Computed values

hexagonal Pt2B in P63/mmc by PBEsol => electronic DOS in a window of about ±0.4 eV centered on the Fermi energy 0.496 states/eV per atom
trigonal Hf2Se3Te in P3m1, neutral Te-on-Se antisite (TeSe) (site 6 of 6), 36-atom cell by rVV10 => electronic DOS in a window of about ±0.4 eV centered on the Fermi energy 0.223 states/eV per atom
1T-niobium disulfide by MS1 => electronic DOS in a window of about ±0.4 eV centered on the Fermi energy 0.511 states/eV per atom
orthorhombic Ti5MnIr6 in Immm, substitutional Pt on the Ir site (PtIr) (13-fold site), 1 in 12 by r2SCAN => electronic DOS in a window of about ±0.4 eV centered on the Fermi energy 0.614 states/eV per atom, spin polarisation near the Fermi level -13.74 %, net spin magnetization integrated over the cell 5.79 μ_B, largest single-site spin moment (m_max) 3.875 μ_B